Within MACE-MPA-0 (machine-learned potential), CuZnAg8La10 in I4/mmm is found to have a v_t (polycrystal) of 1.535 km s⁻¹ and a Debye temperature Θ_D from the average sound velocity of 169.7 K. Within PET-OMat-S (machine-learned potential), Co6Ir2CuRu6 in Cm (remark: not the ground state) is found to have a v_t (polycrystal) of 3.245 km s⁻¹ and a Debye temperature Θ_D from the average sound velocity of 459.4 K. MnZrGe2 in P4/nmm was studied in DFT-PBEsol, where its v_t (polycrystal) equals 3.373 km s⁻¹ and its Debye temperature Θ_D from the average sound velocity equals 440.9 K. Mo12AlTi in P2/m was studied in MACE-MPA-0 (machine-learned potential), where its v_t (polycrystal) equals 3.356 km s⁻¹ and its Debye temperature Θ_D from the average sound velocity equals 447.8 K. Within DFT-PBEsol, BiInRbCsI6 in R3 is found to have a v_t (polycrystal) of 0.970 km s⁻¹ and a Debye temperature Θ_D from the average sound velocity of 89.98 K. AlCoGe in P4/nmm was studied in DFT-PBEsol, where its v_t (polycrystal) equals 3.352 km s⁻¹ and its Debye temperature Θ_D from the average sound velocity equals 462.7 K. VScO4 in P2/c was studied in DFT-PBEsol, where its v_t (polycrystal) equals 3.577 km s⁻¹ and its Debye temperature Θ_D from the average sound velocity equals 554.5 K. Cu6Pd2Sn3 in C2/m was studied in PET-OMat-S (machine-learned potential), where its v_t (polycrystal) equals 1.527 km s⁻¹ and its Debye temperature Θ_D from the average sound velocity equals 207.4 K. ordered Ta0.75Nb0.25NO in Cm was studied in MACE-MPA-0 (machine-learned potential), where its v_t (polycrystal) equals 2.918 km s⁻¹ and its Debye temperature Θ_D from the average sound velocity equals 406.3 K. CdZn3S2Se2 in Cm was studied in DFT-PBEsol, where its v_t (polycrystal) equals 2.301 km s⁻¹ and its Debye temperature Θ_D from the average sound velocity equals 273.7 K. Within DFT-PBEsol, ordered AgIn0.5Ga0.5Se0.5Te1.5 in P1 is found to have a v_t (polycrystal) of 1.637 km s⁻¹ and a Debye temperature Θ_D from the average sound velocity of 176.6 K. La5NO2Se2S2 in C2/m was studied in SevenNet-0 (machine-learned potential), where its v_t (polycrystal) equals 2.383 km s⁻¹ and its Debye temperature Θ_D from the average sound velocity equals 278.3 K.